## ordered PbS₀.₂Se₀.₄Te₀.₄ [#160]
DFT-HSE06 results
remark: doubtful: it includes the strain energy of another functional's geometry
energy relative to the R-3m order with 29% unlike pairs: 0.347 meV/atom